Simulation summary

When interstitial Si near the interface of SiO2 on Si(001) (model 3) (0.2 Å into the amorphous SiO2 from interface 1, bonded to 2 O + 2 Si at charge +2, bonded to 1 O + 2 Si at charge 0) is calculated with HISS (remark: one site in one model; shallow levels aren't counted; the defect moves or rebonds away from this site; its depth differs with its charge), the most stable defect charge state with the Fermi energy at the top of the silicon valence band is 1 e and the stable charge state with the Fermi level at the conduction band minimum of Si is 0.00 e. When a substitutional Rh impurity at the Ti site in antiferrodistortive STO (net spin 1 μB at charge 0 and 0 μB at charge -1) is calculated with DD-r2SCAN (remark: depends on the cell's size; may include a distortion of the host itself), the ε(0/-1) − Ev is 1.49 eV and the Ec − ε(0/-1) is 2.26 eV. When randomly placed Zr atoms on Al sites in RuAl (space group Pm-3m) (6.1 per 100 lattice sites, or 12% of the Al sites) is calculated with PBEsol, the electronic density of states at the Fermi energy, N(EF) is 0.82 states/(eV atom). We ran r2SCAN-D4/SMD//B3LYP-D4 on HO₂⁻-mediated oxidation of the Si-Si bond of SiH₃-SiH₃ (cluster model for Si) in water (2 further explicit waters, etchant at 1 mol/L, an alternative to the lowest path found, multistep oxidation) (remark: this method missed its lab check) and found that its overall free-energy barrier ΔG‡ (25 °C, largest climb from the reactants or any earlier minimum) is 28.6 kJ mol⁻¹. When a pair made of an interstitial H atom and a Ga vacancy in monoclinic gallium(III) oxide (on the Ga site with 4 O neighbours at a mean 1.84 Å, net spin 2 μB at charge 0 and 1 μB at charge -1, in a metastable form at charge 0) is calculated with HISS (remark: one charge is never the lowest (negative U); the spin is unsure; such values missed their lab check), the Eem for electron capture at q = 0 (vertical, if radiative) is 2.19 eV and the Franck-Condon photoionization energy for electron release from charge -1 is 5.16 eV. When a substitutional Au impurity at the Ga site in zinc-blende gallium arsenide (space group F4̄3m) (net spin 2 μB at charge 0 and 1 μB at charge -1) is calculated with HSE06 (remark: the spin is unsure; such barriers missed their lab check, and real ones can be far lower), the electron capture barrier from Marcus theory (initial charge state 0) is 1.52 eV and the Marcus activation energy for hole capture by the defect in charge state -1 is 0.19 eV. When a C atom (in C4H12NO3Si; bonded to H, N, O and C) of the adsorbed product of the step O-SiH2(NEt2)* + O3 → O-SiH2(NEtCHMe-OOOH)* (earlier: SiH2(NEt2)2 binds at O-H and loses NEt2 as HNEt2) on OH-terminated α-cristobalite SiO₂(101) bearing 4.9 single Si–OH groups per square nanometer (coverage 0.61 per nm²) is calculated with HSE06 ΔSCF on r2SCAN+rVV10 geometries (remark: its lab check passed, but had no case like this; the product may have lower forms), the C 1s binding energy (referenced to the vacuum level of the adsorbate-free surface, calibrated to one measured line) is 293.22 eV. When the gas-phase protolysis Rh(EtCp)(cod) + HI → Rh(cod)I + EtCpH (EtCpH: 1-ethylcyclopentadiene, cod: 1,5-cyclooctadiene) is calculated with ωB97M-V//ωB97X-D3(BJ) (remark: this method missed its lab check on transition metals' reaction enthalpies), the enthalpy change from reactants to products at 298 K is 60.2 kJ mol⁻¹, the Gibbs free energy of reaction at 100 °C and 1 bar is 38.9 kJ mol⁻¹, the Gibbs free energy of reaction at 200 °C and 1 bar is 33.4 kJ mol⁻¹, the Gibbs free energy of reaction at 300 °C and 1 bar is 28.0 kJ mol⁻¹ and the Gibbs free energy of reaction at 400 °C and 1 bar is 22.8 kJ mol⁻¹. We ran RPBE ΔSCF on r2SCAN+rVV10 geometries on a surface Al atom (bonded to 9 Al, and to F of the adsorbate; 0.2 Å above the adsorbate-free surface's top heavy atom) beside intact adsorbed WF6 on bare Al(111) (coverage 0.91 per nm²) (remark: its lab check passed, but had no case like this; partly dissociated, with a bond stretched by over 18%; at best metastable, as a reacted form is lower) and found that its EB(Al 2p3/2) (EF = 0, calibrated to one experimental line) is 73.19 eV and its Al 2p3/2 core-level shift with respect to the substrate line is 0.54 eV. We ran r2SCAN ΔSCF on r2SCAN+rVV10 geometries on an F atom (bonded to Mo; one of 2 alike) of intact adsorbed MoF6 on hydroxylated m-HfO₂(1̄11) with 2.3 terminal OH, 2.3 bridging OH and 2.3 H₂O per nm² (coverage 0.76 per nm²) (remark: not checked against measurements; a bond of the surface opens) and found that its initial-state contribution to the F 1s core-level shift relative to F bonded to Mo in gas-phase MoF₆ is -1.93 eV. When an interstitial Cu atom in galena (lead(II) sulfide) (space group Fm3̄m) (in the growth that favours it most, with chemical potentials relative to the elements of 0 eV for Cu) is calculated with r2SCAN+rVV10 with HSE06 band edges + a hydrogenic model with r2SCAN's band mass (remark: a lower state may be missing; not checked against measurements), the formation energy in the 0 charge state with the Fermi level at the valence band maximum is 1.37 eV. When diffusion of the pair of substitutional Co and a vacancy on Ni sites in bulk CsCl-type NiAl is calculated with PBEsol (remark: not checked against measurements), the migration energy is 3.12 eV. When an O atom (bonded to 2 Si at 1.56 to 1.71 Å with an angle of 144°; 2.3 Å from the defect's centre; 4.7 Å into the amorphous SiO2 from the interface at the N face (000-1) of GaN) at an O vacancy (charge +2; 4.1 Å into the amorphous SiO2 from the interface at the N face (000-1) of GaN) in a stack of SiO2 on the polar faces of GaN is calculated with r2SCAN ΔSCF on HSE06 geometries (remark: atoms' shifts narrowly missed their lab check; one small model of the interface; a final state kept from drawing electrons into an empty level), the O 1s binding energy shift relative to the average inside the defect-free amorphous SiO₂ is 2.88 eV. When an O atom (bonded to 1 In and 2 Ga at 1.90 to 2.30 Å) in amorphous In-Ga oxide (In:Ga = 1:1) (defect-free, quenched sample 8) is calculated with HSE06 on r2SCAN geometries (remark: such values missed their lab check; a learned potential made the glass), the oxygen-17 quadrupolar coupling C_Q is 5.31 MHz. We ran RPBE//rev-vdW-DF2 on the reaction CH3CH2OH* → CH3CH2O* + H* on Mo(110) precovered with 1.7 PhEt per nm² (1.75 nm² cell, PhEt: ethylbenzene) (remark: the search may have missed a lower arrangement of the layer) and found that its reverse reaction barrier with respect to separately adsorbed products is 1.65 eV. When a Zn atom (bonded to 4 O; to 5 O without the defect; 2.23 Å from the defect) at an O vacancy (charge +2; the missing O was bonded to 2 In and 2 Zn; nearest metals Zn at 2.2 Å, Zn at 2.2 Å, Ga at 2.7 Å, In at 2.8 Å and In at 2.9 Å) in amorphous In-Ga-Zn oxide (In:Ga:Zn = 1:1:4) is calculated with LAK on r2SCAN geometries (remark: such values missed their lab check; a learned potential made the glass), the ⁶⁷Zn quadrupolar coupling constant C_Q is -20.9 MHz. When C on N's site in a stack of amorphous HfO₂ between TiN(001) electrodes (in the electrode's outer plane at interface 1, at a site bonded to 5 Ti, 8.6×10¹³ per cm²) is calculated with HSE06 (remark: one site in one model), the Q_Bader(C) is -1.84 e. When the gas-phase abstraction Rh(MeCp)(chd) + CH3 → Rh(cyclo[CH2CHCHCHCHCH])(MeCp) + CH4 (chd: 1,3-cyclohexadiene) is calculated with PBE0-D3(BJ)//ωB97X-D3(BJ) (remark: the same calculation in ωB97M-V missed its lab check on transition metals' reaction enthalpies), the enthalpy change from reactants to products at 298 K is -90.8 kJ mol⁻¹. We ran r2SCAN on a-In-Si-O (In:Si = 5:1) containing an H_i defect (155-atom sample no. 3, Fermi level at the conduction band minimum, against ½H2) (remark: a learned potential made the glass; not checked against measurements; includes a lasting rearrangement of the glass) and found that its energy of formation at the most favourable site as a hydroxyl group with two neighbouring trapped electrons (charge -1) is -0.27 eV. When a pair made of a substitutional Si impurity at the In site and P on the In site in zinc-blende indium phosphide (space group F4̄3m) (charge +2, spin 1/2, about Cs symmetry, nucleus: In with 4 P at 2.55 to 2.62 Å, 6.15 Å from the atom with the most spin) is calculated with PBEsol on HSE06 geometries (remark: the isotropic part lacks core polarization), the isotropic part of the ¹¹⁵In hyperfine interaction is 130 MHz and the b(¹¹⁵In) (A∥ = a + 2b) is 8.79 MHz. We ran r2SCAN+rVV10 on (Li, Hf) co-doped layered hexagonal AlN with 12.5% Li and 25% Hf on the cation sites, layers held flat (stress-free, one quasi-random Al30Hf12Li6N48 cell) and found that its Bader charge of Al (average) is 2.51 e, its Bader charge of Li (average) is 0.88 e, its Bader charge of Hf (average) is 2.34 e and its Bader charge of N (average) is -2.27 e. When thermal atomic layer deposition of Ni on Ni(111) from NiCl₂ and Si₂H₆, with NiCl₂ dosed first (doses: 10 Pa for 2 s then 100 Pa for 10 s, with 5 s purges) is calculated with a mean-field microkinetic model on rev-vdW-DF2 (worse than guessing on published processes) (remark: this model missed its lab check; growth may be false or begin too cold, as the functionals may put it too far downhill; some by-products' volatility is assumed; rests on which adsorbates are assumed to crowd each other; the precursor would condense; the film may be impure; near this end, growth may be false, as a reactant would probably just condense), the lower limit of the ALD temperature window (scanned from 50 to 400 °C) is 175 °C. When N on O's site next to Nb on Zr's site in monoclinic ZrO2 (space group P21/c) (charge -1, spin 1/2, on the O site with 4 Zr at a mean 2.21 Å, about C1 symmetry, nucleus: Zr with 6 O at 2.07 to 2.31 Å and 1 N at 2.19 Å, 3.34 Å from the atom with the most spin) is calculated with DD-PBE0 on HSE06 geometries, the integrated spin magnetization in the atom's Voronoi volume is 0.015 electrons. When a lone Pt adatom on bare wurtzite ZnO(101̄0) is calculated with r2SCAN+rVV10 (remark: this method missed its lab check on metal adatoms; one such structure, met by chance), the free-atom-referenced adsorption energy once the atom has entered or restructured the surface is -3.584 eV.